Relaxed structures from a DFT study of an adatom of Re on free-standing monolayer 2H-WSe2

They can include metastable forms and reference structures, such as a clean host or a free molecule. Learned potentials proposed many of the starting structures, and made any amorphous part.

A slab (ReSe72W36, charge +2, net moment 1 μB), relaxed in r2SCAN+rVV10:
109
Lattice="19.7951 0 0 -9.8975 17.143 0 0 0 19" pbc="T T F"
Se 16.497 2.058 7.487
Se 3.318 1.936 7.632
Se 6.599 1.939 7.62
Se 9.88 1.936 7.632
Se -3.299 13.291 7.64
Se -4.926 16.173 7.605
Se -1.671 16.173 7.604
Se 0.04 1.874 7.681
Se 13.158 1.875 7.68
Se -1.628 4.731 7.708
Se 14.826 4.731 7.707
Se 1.665 4.784 7.685
Se 4.958 4.815 7.671
Se 8.24 4.815 7.671
Se 11.533 4.784 7.684
Se -3.299 7.576 7.698
Se 0.011 7.604 7.707
Se 13.187 7.604 7.706
Se 3.325 7.662 7.724
Se 6.599 7.687 7.739
Se 9.874 7.662 7.724
Se -4.953 10.436 7.685
Se -1.644 10.436 7.684
Se 1.672 10.472 7.732
Se 11.526 10.472 7.732
Se -6.596 13.301 7.674
Se -0.002 13.3 7.674
Se 4.811 16.125 7.681
Se 8.387 16.125 7.681
Se -8.199 16.17 7.686
Se 1.601 16.17 7.685
Se 4.997 10.553 7.798
Se 8.201 10.553 7.798
Se 3.305 13.332 7.765
Se 9.893 13.332 7.766
Se 6.599 13.481 7.968
W 16.497 0.064 8.98
W 3.376 0.018 9.288
W 6.599 0.01 9.271
W 9.823 0.017 9.287
W 14.835 2.764 9.328
W 18.158 2.764 9.329
W 1.681 2.864 9.331
W 4.963 2.882 9.306
W 8.235 2.882 9.305
W 11.517 2.864 9.331
W -3.298 11.402 9.335
W -4.927 14.278 9.303
W -1.67 14.278 9.302
W 0.014 5.694 9.368
W 3.313 5.731 9.36
W 6.599 5.744 9.361
W 9.885 5.731 9.36
W 13.184 5.694 9.368
W 16.497 5.667 9.361
W -1.653 8.539 9.364
W 14.851 8.539 9.364
W 1.648 8.559 9.388
W 4.953 8.61 9.424
W 8.245 8.61 9.424
W 11.55 8.559 9.388
W -6.579 11.411 9.362
W -0.018 11.41 9.361
W 3.292 11.437 9.434
W 9.906 11.437 9.435
W -8.197 14.269 9.379
W 1.6 14.269 9.378
W -9.806 17.129 9.393
W 3.208 17.13 9.392
W 6.599 11.507 9.506
W 4.762 14.353 9.57
W 8.435 14.353 9.571
Se 16.496 1.659 10.974
Se 0.051 1.915 11.013
Se 3.345 1.913 10.977
Se 6.599 1.907 10.959
Se 9.853 1.913 10.976
Se 13.146 1.915 11.012
Se -1.648 4.683 11.006
Se 14.846 4.683 11.005
Se 1.673 4.752 11.022
Se 4.96 4.759 11.01
Se 8.238 4.759 11.01
Se 11.525 4.752 11.022
Se -3.299 7.573 11.03
Se -0.011 7.59 11.041
Se 13.209 7.59 11.041
Se -4.928 10.452 11.021
Se -1.668 10.452 11.021
Se -6.522 13.323 11.015
Se -3.298 13.325 10.98
Se -0.075 13.323 11.014
Re 6.6 16.097 11.026
Se -8.054 16.207 10.995
Se -4.898 16.194 10.958
Se -1.699 16.194 10.957
Se 1.457 16.207 10.995
Se 3.295 7.613 11.058
Se 6.599 7.62 11.069
Se 9.903 7.613 11.057
Se 1.606 10.453 11.057
Se 4.936 10.5 11.124
Se 8.262 10.5 11.124
Se 11.592 10.453 11.057
Se 3.144 13.272 11.14
Se 10.054 13.272 11.141
Se 6.598 13.508 11.265
Se 4.287 16.079 11.511
Se 8.912 16.079 11.513

A slab (ReSe72W36, charge +2, net moment 3 μB), relaxed in r2SCAN+rVV10:
109
Lattice="19.7951 0 0 -9.8975 17.143 0 0 0 19" pbc="T T F"
Se 6.599 7.584 7.445
Se 4.943 10.446 7.43
Se 8.255 10.446 7.43
Se 1.638 10.469 7.443
Se 11.56 10.469 7.443
Se 6.599 13.306 7.431
Se 3.268 1.912 7.55
Se 6.599 1.906 7.517
Se 9.929 1.912 7.55
Se 1.639 4.727 7.534
Se 4.943 4.738 7.494
Se 8.255 4.739 7.494
Se 11.559 4.727 7.534
Se -3.298 7.602 7.513
Se -0.008 7.607 7.483
Se 3.292 7.588 7.46
Se 9.906 7.588 7.46
Se 13.206 7.608 7.483
Se -4.944 10.483 7.47
Se -1.652 10.483 7.47
Se 3.293 13.33 7.475
Se 9.906 13.33 7.475
Se -6.602 13.358 7.484
Se -3.298 13.356 7.484
Se 0.006 13.358 7.484
Se -4.955 16.212 7.517
Se -1.642 16.212 7.517
Se 4.871 16.185 7.498
Se 8.327 16.186 7.498
Se -1.664 4.716 7.643
Se 14.862 4.718 7.642
Se -8.26 16.231 7.56
Se 1.664 16.232 7.56
Se -0.085 1.936 7.679
Se 13.283 1.936 7.679
Se 16.496 1.864 7.826
W 6.599 5.706 9.144
W 1.658 8.578 9.124
W 4.954 8.551 9.108
W 8.244 8.552 9.108
W 11.54 8.578 9.124
W -3.298 11.443 9.138
W 0.008 11.434 9.128
W 3.298 11.396 9.107
W 6.599 11.398 9.098
W 9.9 11.396 9.107
W 13.191 11.434 9.129
W 4.986 14.236 9.134
W 8.213 14.236 9.134
W 3.309 0.008 9.21
W 6.599 0.005 9.185
W 9.889 0.008 9.21
W 4.949 2.858 9.187
W 8.249 2.858 9.187
W 3.305 5.71 9.162
W 9.893 5.711 9.162
W 0.035 5.752 9.199
W 13.163 5.753 9.199
W -4.951 8.592 9.153
W -1.646 8.592 9.153
W -4.949 14.292 9.161
W -1.647 14.292 9.161
W 1.654 14.285 9.169
W 11.544 14.285 9.169
W 6.599 16.839 9.157
W 1.651 2.863 9.256
W 11.547 2.863 9.256
W -3.299 5.772 9.261
W -9.891 17.134 9.28
W 3.295 17.135 9.281
W -1.664 2.918 9.432
W 14.861 2.919 9.431
Se 4.961 4.777 10.832
Se 8.237 4.777 10.832
Se 3.312 7.635 10.796
Se 6.599 7.621 10.788
Se 9.886 7.635 10.796
Se 0.028 7.687 10.825
Se 13.17 7.687 10.825
Se 4.952 10.447 10.769
Se 8.246 10.447 10.769
Se -4.955 10.504 10.804
Se -1.642 10.504 10.804
Se 1.657 10.475 10.789
Se 11.541 10.475 10.789
Se 6.599 13.247 10.803
Se -6.598 13.317 10.818
Se -3.298 13.331 10.82
Se 0.001 13.317 10.818
Se 3.306 13.267 10.792
Se 9.892 13.266 10.792
Se 3.331 1.907 10.886
Se 6.599 1.908 10.854
Se 9.867 1.908 10.886
Se 1.686 4.803 10.875
Se 11.512 4.803 10.875
Se -1.569 4.966 10.938
Se 14.766 4.967 10.938
Se -3.298 7.716 10.86
Se -8.195 16.153 10.884
Se -4.932 16.177 10.853
Se -1.664 16.177 10.853
Se 1.598 16.154 10.884
Se 0.045 1.908 10.98
Se 13.153 1.909 10.98
Se 4.797 16.006 10.996
Se 8.403 16.005 10.995
Re 16.498 0.459 11.463
Se 16.495 2.742 11.57

A slab (ReSe72W36, net moment 3 μB), relaxed in r2SCAN+rVV10:
109
Lattice="19.7951 0 0 -9.8975 17.143 0 0 0 19" pbc="T T F"
Se 16.496 2.057 7.47
Se 3.303 1.924 7.589
Se 6.599 1.928 7.573
Se 9.895 1.924 7.589
Se -1.63 4.761 7.628
Se 1.656 4.771 7.622
Se 4.954 4.797 7.608
Se 8.244 4.797 7.608
Se 11.542 4.771 7.621
Se 14.828 4.76 7.628
Se -3.298 7.603 7.617
Se 0.009 7.615 7.628
Se 3.316 7.649 7.646
Se 9.882 7.649 7.646
Se 13.189 7.615 7.628
Se -4.953 10.455 7.615
Se -1.644 10.455 7.615
Se -6.6 13.313 7.623
Se -3.298 13.305 7.587
Se 0.003 13.313 7.623
Se -4.936 16.176 7.564
Se -1.661 16.176 7.564
Se 0.018 1.855 7.66
Se 13.18 1.856 7.659
Se 6.599 7.668 7.659
Se 1.665 10.476 7.659
Se 4.978 10.534 7.714
Se 8.22 10.534 7.714
Se 11.533 10.476 7.659
Se 3.297 13.333 7.706
Se 9.902 13.333 7.705
Se 4.857 16.139 7.726
Se 8.341 16.139 7.725
Se -8.228 16.174 7.66
Se 1.631 16.174 7.66
Se 6.599 13.446 7.887
W 16.497 0.103 9.092
W 3.365 0.013 9.249
W 6.599 0.005 9.225
W 9.834 0.013 9.249
W 14.852 2.84 9.275
W 18.141 2.841 9.275
W 1.67 2.864 9.282
W 4.957 2.873 9.252
W 8.241 2.873 9.252
W 11.528 2.864 9.282
W 0.009 5.713 9.294
W 3.307 5.725 9.289
W 6.599 5.733 9.288
W 9.891 5.725 9.289
W 13.189 5.713 9.294
W 16.497 5.704 9.282
W -1.652 8.556 9.286
W 1.645 8.562 9.309
W 4.948 8.594 9.338
W 8.25 8.594 9.338
W 11.553 8.562 9.309
W 14.85 8.556 9.286
W -6.578 11.414 9.296
W -3.298 11.411 9.27
W -0.018 11.414 9.296
W -8.199 14.262 9.336
W -4.929 14.278 9.253
W -1.668 14.278 9.253
W 1.602 14.262 9.336
W 3.28 11.426 9.362
W 9.918 11.426 9.362
W 6.599 11.46 9.418
W -9.814 17.116 9.392
W 3.217 17.116 9.391
W 4.782 14.284 9.512
W 8.416 14.284 9.512
Se 16.496 1.837 10.924
Se 3.334 1.915 10.927
Se 6.599 1.906 10.905
Se 9.864 1.915 10.927
Se -1.65 4.743 10.945
Se 14.848 4.743 10.945
Se 4.956 4.76 10.941
Se 8.242 4.759 10.941
Se -3.299 13.323 10.925
Se -4.901 16.191 10.91
Se -1.696 16.192 10.91
Se 0.024 1.939 10.965
Se 13.173 1.939 10.965
Se 1.663 4.763 10.953
Se 11.535 4.763 10.953
Se -3.299 7.6 10.952
Se -0.012 7.605 10.964
Se 3.293 7.61 10.976
Se 6.599 7.614 10.984
Se 9.905 7.61 10.976
Se 13.21 7.605 10.964
Se 1.605 10.447 10.985
Se 11.593 10.447 10.985
Se -4.929 10.458 10.951
Se -1.668 10.458 10.951
Se 4.931 10.472 11.04
Se 8.268 10.472 11.04
Se -6.524 13.316 10.962
Se -0.073 13.316 10.962
Re 6.599 15.998 11.039
Se -8.058 16.194 10.965
Se 1.461 16.194 10.965
Se 3.151 13.255 11.092
Se 10.047 13.255 11.092
Se 6.599 13.385 11.15
Se 4.302 16.065 11.529
Se 8.897 16.065 11.53

A slab (ReSe72W36, net moment 5 μB), relaxed in r2SCAN+rVV10:
109
Lattice="19.7951 0 0 -9.8975 17.143 0 0 0 19" pbc="T T F"
Se 9.897 1.903 7.045
Se 4.949 4.756 7.048
Se 8.248 4.758 7.041
Se 11.547 4.758 7.04
Se 14.846 4.757 7.045
Se -3.299 7.619 7.037
Se 0.001 7.615 7.044
Se 3.3 7.619 7.04
Se 6.598 7.616 7.038
Se 9.897 7.616 7.035
Se 13.197 7.617 7.036
Se -4.947 10.477 7.036
Se -1.649 10.478 7.04
Se 1.65 10.478 7.041
Se 4.949 10.478 7.038
Se 8.249 10.476 7.04
Se 11.546 10.476 7.039
Se -3.304 13.339 7.049
Se 0.001 13.336 7.044
Se 3.305 13.339 7.05
Se 9.897 13.327 7.04
Se -1.651 16.192 7.049
Se 1.652 16.192 7.048
Se 0.001 1.891 7.106
Se 3.297 1.901 7.066
Se 6.595 1.903 7.052
Se 13.2 1.903 7.051
Se 16.497 1.901 7.06
Se -1.651 4.755 7.054
Se 1.652 4.754 7.057
Se -6.6 13.338 7.05
Se 6.602 13.338 7.052
Se -8.268 16.204 7.111
Se -4.956 16.197 7.062
Se 4.958 16.195 7.061
Se 8.271 16.205 7.111
W 3.31 0.01 8.742
W 6.602 0 8.719
W 9.898 0 8.712
W 13.194 0 8.718
W 16.487 0.014 8.739
W 1.668 2.864 8.737
W 4.952 2.859 8.723
W 8.25 2.857 8.711
W 11.546 2.858 8.71
W 14.844 2.859 8.72
W 18.124 2.862 8.732
W -3.305 5.721 8.708
W 0.001 5.715 8.717
W 3.305 5.721 8.711
W 6.601 5.714 8.707
W 9.898 5.713 8.703
W 13.195 5.714 8.704
W -4.949 8.572 8.701
W -1.65 8.573 8.704
W 1.651 8.573 8.705
W 4.95 8.573 8.703
W 8.249 8.568 8.701
W 11.547 8.568 8.7
W -6.596 11.422 8.704
W -3.299 11.428 8.706
W 0.001 11.43 8.706
W 3.3 11.428 8.707
W 6.597 11.423 8.706
W 9.898 11.425 8.709
W -4.951 14.289 8.72
W -1.648 14.286 8.712
W 1.65 14.286 8.712
W 4.953 14.289 8.721
W 8.269 14.259 8.722
W 11.528 14.258 8.721
W 0.002 0.013 8.795
Se 3.314 1.912 10.408
Se 6.607 1.907 10.383
Se 9.898 1.906 10.376
Se 13.19 1.908 10.381
Se 16.481 1.913 10.406
Se -1.662 4.785 10.382
Se 1.661 4.787 10.386
Se 4.956 4.77 10.379
Se 8.251 4.765 10.372
Se 11.546 4.765 10.371
Se 14.84 4.77 10.376
Se -3.302 7.627 10.37
Se 0 7.626 10.373
Se 3.303 7.627 10.372
Se 6.6 7.62 10.368
Se 9.898 7.618 10.367
Se 13.196 7.62 10.367
Se -4.947 10.472 10.37
Se -1.649 10.476 10.37
Se 1.65 10.477 10.371
Se 4.948 10.473 10.372
Se 8.247 10.467 10.37
Se 11.549 10.467 10.369
Se -6.596 13.314 10.378
Se -3.297 13.329 10.376
Se 0.001 13.331 10.376
Se 3.299 13.33 10.376
Se 6.598 13.316 10.38
Se 9.898 13.311 10.4
Se -4.931 16.187 10.395
Se -1.644 16.188 10.38
Se 1.646 16.189 10.38
Se 4.935 16.189 10.393
Se -0.003 2.017 10.458
Se -8.198 16.133 10.458
Se 8.204 16.14 10.462
Re 9.897 17.122 11.965

A slab (ReSe72W36, net moment 1 μB), relaxed in r2SCAN+rVV10:
109
Lattice="19.7951 0 0 -9.8975 17.143 0 0 0 19" pbc="T T F"
Se 16.497 2.323 7.559
Se 4.677 16.012 7.65
Se 8.519 16.013 7.652
Se 1.659 4.767 7.847
Se 11.539 4.766 7.848
Se 0.006 7.645 7.846
Se 6.599 7.606 7.85
Se 13.193 7.644 7.847
Se -3.298 7.656 7.842
Se -4.945 10.486 7.85
Se -1.653 10.486 7.85
Se 1.637 10.463 7.845
Se 4.946 10.453 7.846
Se 8.252 10.453 7.846
Se 11.561 10.463 7.845
Se -6.58 13.324 7.848
Se -3.299 13.333 7.85
Se -0.017 13.324 7.848
Se -8.186 16.18 7.849
Se 1.588 16.18 7.849
Se -0.003 1.909 7.88
Se 3.303 1.907 7.854
Se 6.599 1.905 7.854
Se 9.895 1.907 7.854
Se 13.203 1.909 7.881
Se -1.617 4.842 7.863
Se 4.952 4.757 7.853
Se 8.247 4.757 7.853
Se 14.816 4.842 7.863
Se 3.301 7.612 7.851
Se 9.897 7.612 7.852
Se 3.26 13.272 7.851
Se 6.599 13.3 7.854
Se 9.938 13.272 7.851
Se -4.933 16.186 7.851
Se -1.664 16.186 7.851
W 16.495 0.09 8.408
W 6.599 0 9.52
W -1.675 2.924 9.514
W 1.656 2.869 9.518
W 4.952 2.856 9.52
W 8.246 2.856 9.52
W 11.543 2.868 9.518
W 14.875 2.925 9.514
W 3.303 5.711 9.518
W 6.599 5.708 9.518
W 9.895 5.711 9.518
W -3.298 5.775 9.516
W 0.031 5.755 9.517
W 13.168 5.755 9.517
W -4.947 8.59 9.518
W -1.649 8.589 9.518
W 1.652 8.573 9.517
W 4.951 8.557 9.516
W 8.247 8.557 9.516
W 11.546 8.573 9.517
W -6.592 11.424 9.518
W -3.299 11.435 9.519
W -0.005 11.424 9.518
W 3.283 11.39 9.514
W 6.599 11.402 9.509
W 9.915 11.39 9.514
W 4.914 14.223 9.505
W 8.284 14.223 9.505
W -8.221 14.27 9.515
W -4.94 14.282 9.519
W -1.657 14.282 9.519
W 1.623 14.27 9.515
W -9.84 17.105 9.512
W -6.57 17.14 9.519
W -0.027 17.14 9.519
W 3.243 17.103 9.512
Re 16.494 0.11 10.658
Se -0.009 1.906 11.149
Se 13.208 1.905 11.149
Se 3.301 1.907 11.184
Se 6.599 1.905 11.187
Se 9.898 1.907 11.184
Se -1.617 4.84 11.17
Se 1.658 4.766 11.188
Se 4.952 4.759 11.185
Se 8.247 4.759 11.185
Se 11.541 4.766 11.188
Se 14.816 4.84 11.17
Se 0.006 7.644 11.188
Se 3.302 7.614 11.183
Se 6.599 7.609 11.184
Se 9.896 7.614 11.183
Se 13.192 7.644 11.189
Se -3.298 7.655 11.192
Se -4.946 10.485 11.187
Se -1.651 10.485 11.187
Se 1.64 10.464 11.188
Se 4.95 10.457 11.18
Se 8.248 10.458 11.18
Se 11.558 10.464 11.189
Se -6.585 13.325 11.187
Se -3.299 13.332 11.189
Se -0.013 13.325 11.187
Se 3.268 13.277 11.173
Se 6.599 13.306 11.155
Se 9.929 13.278 11.173
Se -8.193 16.181 11.182
Se -4.935 16.186 11.189
Se -1.662 16.186 11.189
Se 1.596 16.181 11.182
Se 4.699 16.014 11.342
Se 8.497 16.016 11.341
Se 16.498 2.326 11.441

A slab (ReSe72W36, charge +1), relaxed in r2SCAN+rVV10:
109
Lattice="19.7951 0 0 -9.8975 17.143 0 0 0 19" pbc="T T F"
Se 16.496 2.092 7.483
Se -4.926 16.173 7.645
Se -1.671 16.173 7.646
Se 0.049 1.875 7.712
Se 3.321 1.935 7.671
Se 6.599 1.94 7.66
Se 9.877 1.935 7.671
Se 13.149 1.875 7.712
Se -1.623 4.738 7.733
Se 14.821 4.738 7.733
Se 1.669 4.79 7.717
Se 4.96 4.819 7.71
Se 8.238 4.819 7.711
Se 11.529 4.79 7.717
Se -3.299 7.579 7.727
Se 0.011 7.606 7.738
Se 13.187 7.606 7.738
Se -4.952 10.436 7.719
Se -1.645 10.436 7.719
Se -6.591 13.299 7.714
Se -3.298 13.29 7.677
Se -0.006 13.299 7.714
Se 4.793 16.122 7.749
Se 8.405 16.122 7.749
Se -8.191 16.163 7.73
Se 1.594 16.163 7.73
Se 3.328 7.669 7.764
Se 6.599 7.696 7.783
Se 9.87 7.669 7.764
Se 1.669 10.47 7.773
Se 11.53 10.47 7.773
Se 3.299 13.327 7.822
Se 9.899 13.327 7.822
Se 5 10.568 7.853
Se 8.198 10.568 7.854
Se 6.599 13.522 8.059
W 16.496 0.102 8.986
W 3.378 0.016 9.328
W 6.599 0.01 9.31
W 9.82 0.016 9.329
W 14.837 2.77 9.346
W 18.156 2.77 9.346
W 4.964 2.885 9.343
W 8.234 2.885 9.343
W -4.923 14.274 9.341
W -1.674 14.274 9.341
W 0.121 0.002 9.437
W 13.077 0.002 9.438
W 1.683 2.872 9.363
W 11.515 2.872 9.364
W 0.016 5.698 9.398
W 3.314 5.736 9.396
W 6.599 5.749 9.4
W 9.884 5.736 9.397
W 13.182 5.698 9.398
W 16.497 5.669 9.386
W -1.654 8.537 9.396
W 14.852 8.537 9.396
W 1.643 8.557 9.424
W 11.555 8.557 9.424
W -6.572 11.407 9.4
W -3.299 11.4 9.37
W -0.025 11.408 9.4
W -8.18 14.256 9.428
W 1.583 14.256 9.428
W 4.952 8.616 9.468
W 8.246 8.616 9.468
W 3.276 11.428 9.483
W 9.922 11.428 9.483
W 6.599 11.523 9.565
W 4.717 14.345 9.657
W 8.481 14.344 9.657
Se 16.497 1.651 10.988
Se 0.052 1.927 11.043
Se 3.343 1.917 11.011
Se 6.599 1.909 10.996
Se 9.855 1.917 11.012
Se 13.146 1.927 11.043
Se -1.649 4.681 11.028
Se 14.848 4.681 11.029
Se 4.959 4.762 11.046
Se 8.239 4.762 11.047
Se -3.298 13.32 11.018
Re 6.598 16.091 10.981
Se -8.044 16.205 11.043
Se -4.895 16.193 10.995
Se -1.702 16.193 10.995
Se 1.447 16.205 11.043
Se 1.672 4.756 11.054
Se 11.526 4.757 11.055
Se -3.298 7.567 11.059
Se -0.016 7.586 11.075
Se 3.293 7.615 11.095
Se 6.599 7.624 11.11
Se 9.905 7.615 11.095
Se 13.214 7.586 11.075
Se -4.924 10.446 11.056
Se -1.673 10.446 11.056
Se 1.593 10.442 11.099
Se 11.606 10.442 11.099
Se -6.506 13.316 11.058
Se -0.091 13.316 11.058
Se 4.932 10.503 11.172
Se 8.266 10.503 11.172
Se 3.105 13.246 11.201
Se 10.094 13.246 11.201
Se 6.599 13.515 11.313
Se 4.283 16.066 11.517
Se 8.914 16.066 11.516

A slab (ReSe72W36, charge +1, net moment 2 μB), relaxed in r2SCAN+rVV10:
109
Lattice="19.7951 0 0 -9.8975 17.143 0 0 0 19" pbc="T T F"
Se 16.497 2.098 7.469
Se 3.314 1.934 7.645
Se 6.599 1.936 7.633
Se 9.884 1.934 7.644
Se -4.929 16.172 7.617
Se -1.668 16.172 7.617
Se 0.037 1.872 7.69
Se 13.161 1.872 7.69
Se -1.625 4.745 7.713
Se 14.823 4.745 7.713
Se 1.663 4.785 7.693
Se 4.957 4.813 7.682
Se 8.241 4.813 7.682
Se 11.535 4.785 7.693
Se -3.299 7.584 7.706
Se 0.01 7.609 7.716
Se 13.188 7.609 7.716
Se 3.322 7.661 7.734
Se 6.599 7.683 7.747
Se 9.876 7.661 7.734
Se -4.952 10.44 7.696
Se -1.645 10.44 7.695
Se 1.669 10.472 7.74
Se 11.529 10.472 7.74
Se -6.596 13.301 7.685
Se -3.299 13.293 7.653
Se -0.001 13.301 7.685
Se 4.828 16.129 7.689
Se 8.371 16.128 7.689
Se -8.207 16.168 7.698
Se 1.61 16.168 7.697
Se 4.991 10.548 7.805
Se 8.207 10.548 7.805
Se 3.301 13.328 7.768
Se 9.897 13.328 7.768
Se 6.599 13.465 7.959
W 16.497 0.112 8.974
W 3.37 0.014 9.298
W 6.599 0.008 9.282
W 9.828 0.014 9.298
W 14.838 2.777 9.326
W 18.155 2.777 9.326
W 1.676 2.866 9.339
W 4.961 2.88 9.316
W 8.237 2.88 9.316
W 11.522 2.866 9.339
W -3.299 11.404 9.346
W -4.928 14.277 9.314
W -1.669 14.277 9.314
W 0.015 5.701 9.376
W 3.311 5.73 9.369
W 6.599 5.742 9.37
W 9.887 5.73 9.369
W 13.183 5.701 9.376
W 16.497 5.676 9.367
W -1.653 8.543 9.374
W 14.851 8.543 9.374
W 1.646 8.562 9.396
W 4.952 8.607 9.43
W 8.246 8.607 9.43
W 11.552 8.562 9.396
W -6.579 11.411 9.372
W -0.018 11.411 9.372
W 3.285 11.435 9.442
W 9.914 11.435 9.442
W -8.2 14.265 9.387
W 1.603 14.265 9.387
W -9.812 17.125 9.404
W 3.215 17.125 9.404
W 6.599 11.499 9.511
W 4.771 14.333 9.561
W 8.427 14.333 9.561
Se 16.496 1.687 10.987
Se 0.041 1.915 11.016
Se 3.339 1.912 10.984
Se 6.599 1.905 10.968
Se 9.859 1.912 10.984
Se 13.156 1.915 11.016
Se -1.648 4.689 11.009
Se 14.846 4.688 11.009
Se 1.67 4.752 11.03
Se 4.959 4.758 11.018
Se 8.24 4.758 11.018
Se 11.528 4.752 11.03
Se -3.299 7.576 11.039
Se -4.929 10.454 11.031
Se -1.668 10.454 11.03
Se -6.527 13.324 11.024
Se -3.298 13.326 10.99
Se -0.07 13.324 11.024
Re 6.599 16.148 10.996
Se -8.064 16.205 11.003
Se -4.901 16.194 10.967
Se -1.695 16.194 10.967
Se 1.467 16.205 11.003
Se -0.011 7.594 11.05
Se 3.295 7.614 11.064
Se 6.599 7.62 11.075
Se 9.903 7.614 11.064
Se 13.209 7.594 11.05
Se 1.606 10.455 11.066
Se 4.934 10.497 11.129
Se 8.264 10.497 11.129
Se 11.592 10.455 11.066
Se 3.154 13.276 11.15
Se 10.044 13.276 11.15
Se 6.599 13.48 11.233
Se 4.305 16.073 11.531
Se 8.893 16.072 11.53

A slab (ReSe72W36, charge +1, net moment 6 μB), relaxed in r2SCAN+rVV10:
109
Lattice="19.7951 0 0 -9.8975 17.143 0 0 0 19" pbc="T T F"
Se 0.001 1.894 6.936
Se 3.301 1.904 6.895
Se 6.598 1.906 6.88
Se 9.9 1.906 6.872
Se 13.201 1.906 6.88
Se 16.497 1.905 6.896
Se -1.652 4.753 6.892
Se 1.652 4.752 6.892
Se 4.95 4.759 6.88
Se 8.249 4.761 6.87
Se 11.548 4.762 6.871
Se 14.846 4.76 6.88
Se -3.3 7.617 6.874
Se 0 7.611 6.879
Se 3.3 7.615 6.874
Se 6.599 7.618 6.871
Se 9.897 7.618 6.87
Se 13.196 7.619 6.872
Se -4.952 10.478 6.875
Se -1.651 10.476 6.872
Se 1.651 10.475 6.872
Se 4.95 10.476 6.875
Se 8.249 10.476 6.88
Se 11.544 10.477 6.88
Se -6.607 13.335 6.892
Se -3.306 13.338 6.88
Se 0.001 13.335 6.872
Se 3.306 13.338 6.88
Se 6.607 13.335 6.892
Se 9.897 13.331 6.896
Se -8.256 16.194 6.936
Se -4.955 16.197 6.892
Se -1.65 16.193 6.875
Se 1.653 16.193 6.875
Se 4.957 16.197 6.893
Se 8.257 16.195 6.936
W 6.605 0.003 8.548
W 9.899 0.002 8.539
W 13.193 0.003 8.548
W 8.252 2.859 8.539
W 11.547 2.86 8.54
W 3.305 5.717 8.547
W 6.603 5.714 8.539
W 9.898 5.714 8.536
W 13.194 5.716 8.539
W 16.491 5.718 8.548
W -4.95 8.571 8.539
W -1.651 8.571 8.54
W 1.651 8.57 8.539
W 4.95 8.57 8.538
W 8.248 8.567 8.539
W 11.546 8.568 8.539
W -3.3 11.429 8.54
W 0 11.429 8.537
W 3.299 11.428 8.54
W 6.597 11.422 8.548
W 13.196 11.422 8.548
W -1.649 14.288 8.54
W 1.65 14.288 8.54
W 3.316 0.016 8.573
W 16.482 0.016 8.573
W 1.674 2.862 8.573
W 4.956 2.86 8.554
W 14.842 2.861 8.555
W 18.125 2.863 8.573
W 0 5.71 8.554
W 9.896 11.42 8.555
W -4.952 14.287 8.554
W 4.952 14.288 8.555
W 8.254 14.263 8.573
W 11.542 14.262 8.573
W -9.897 17.141 8.609
Se 3.326 1.919 10.24
Se 6.613 1.909 10.213
Se 9.899 1.906 10.205
Se 13.185 1.909 10.213
Se 16.472 1.92 10.241
Se 0.002 1.963 10.249
Se -1.66 4.783 10.224
Se 1.661 4.782 10.223
Se 4.96 4.771 10.212
Se 8.253 4.763 10.204
Se 11.545 4.764 10.204
Se 14.837 4.772 10.213
Se -3.302 7.626 10.208
Se 0 7.625 10.208
Se 3.302 7.625 10.207
Se 6.599 7.617 10.205
Se 9.897 7.614 10.204
Se 13.195 7.619 10.205
Se -4.945 10.471 10.208
Se -1.648 10.477 10.204
Se 1.648 10.476 10.204
Se 4.943 10.47 10.207
Se 8.243 10.461 10.213
Se 11.549 10.462 10.213
Se -6.585 13.313 10.224
Se -3.293 13.331 10.209
Se 0.001 13.332 10.204
Se 3.294 13.331 10.209
Se 6.586 13.312 10.224
Se 9.897 13.303 10.24
Se -8.196 16.16 10.249
Se -4.924 16.189 10.224
Se -1.641 16.19 10.208
Se 1.644 16.19 10.208
Se 4.927 16.189 10.224
Se 8.197 16.16 10.251
Re 0.001 0.001 12.13
